crystal; symmetry; case; expt.; functional; remark; result
hexagonal tungsten carbide; -; -; -; PW91; -; mean density of states in a window of roughly ±0.2 eV centred on EF 0.147 states/eV per atom
TiTaSi2; P-6m2; hafnium-on-tantalum substitution, 1 in 9; -; DFT (PBEsol); -; energy of substitution -0.10 eV
SnGe3; R3m; -; -; RPBE; doubtful: it includes the strain energy of another functional's geometry; formation energy per atom 0.07 eV per atom
MnFeCo2(0 1 0) slab; Imm2; 8.0 Å film; -; DFT (PBEsol); -; "average nearest-neighbor distance ⟨dNN⟩ 2.381 Å; film thickness measured between the outermost atomic centers 6.159 Å; separation of the closest pair of atoms 2.336 Å"
GeBiSbTe4; R3m; atomically thin sheet, 2 layers; -; HSEsol; doubtful; VBM depth below vacuum 5.10 eV
NbWCSi; Pmm2; -; -; DFT (PBE); -; mean density of states in a window of roughly ±0.4 eV centred on EF 0.439 states/eV per atom
Al2PAs(11-20) slab; P3m1; 5.9 Å film; -; DFT (PBEsol); -; VBM depth below vacuum 5.58 eV
B11 TiAg; P4/nmm; (100) surface, 7.2 Å film; -; DFT-LDA; doubtful; mean density of states in a window of roughly ±0.2 eV centred on EF 0.938 states/eV per atom
Zn2SSe; P3m1; (11-20) surface, 9.9 Å film; -; PBEsol+D3(BJ); -; VBM depth below vacuum 5.96 eV
zinc telluride (ZnTe); -; (1 1 0) surface plane, 10.9 Å film; bulk ZnTe (F-43m): band gap = 2.3 eV (bulk); WC; -; calculated min. direct gap 1.598 eV
hcp Mg; P63/mmc; (0001) surface, 7.7 Å film; -; DFT (PBE); doubtful: the k-mesh, or the interpolation on it, may be too coarse; mean density of states in a window of roughly ±0.2 eV centred on EF 0.423 states/eV per atom
Hg3Zn2Se2Te3(11-20) slab; R3m; 8.9 Å film; -; DFT-LDA; -; VBM depth below vacuum 5.40 eV
alpha-tin monoselenide; -; atomically thin sheet, 2 layers; bulk SnSe (orthorhombic, Pnma): smallest direct gap = 1.2 eV (300 K); rev-vdW-DF2; -; calculated min. direct gap 1.005 eV
HfZr2TiN2; Amm2; -; -; DFT (PBEsol); -; "unit cell dimension a 3.197 Å; lattice constant b 7.618 Å; unit cell dimension c 7.215 Å; volumetric mass density 8.255 g/cm³; average nearest-neighbor distance ⟨dNN⟩ 2.165 Å; separation of the closest pair of atoms 2.101 Å"
tantalum nitride (TaN); P-62m; (10-10) surface plane, 16.5 Å film; -; DFT (PBEsol); -; mean density of states in a window of roughly ±0.2 eV centred on EF 0.242 states/eV per atom
Nb2Mo3(1 1 0) slab; C2/m; 12.7 Å film; -; WC; -; mean density of states in a window of roughly ±0.2 eV centred on EF 0.802 states/eV per atom